Calculated properties

HfSnO4 (P2/c)
functional: PBE0
static dielectric constant: 15.6

Ba2NCl (R-3m)
functional: r²SCAN+rVV10
computed band gap: 1.17 eV